rhombohedral PbCd3S2Se2 [R3m] | TASK | direction-averaged hole mass mh (harmonic mean) 0.794 m_0